Computed values

polar orthorhombic (Pca21) HfO2 with La on 12.5% of the cation sites and W on 6.25% of the cation sites, stress-free, one quasi-random Hf26La4W2O64 cell, single domain, axis 1 the long one and 3 along the polarization as counted from fluorite by r2SCAN+rVV10 (remark: not checked against measurements) -> piezoelectric constant e33 -1.80 C/m², piezoelectric constant e31 -2.23 C/m², piezoelectric constant e32 -1.37 C/m², piezoelectric constant e15 -0.28 C/m², piezoelectric constant e24 0.52 C/m²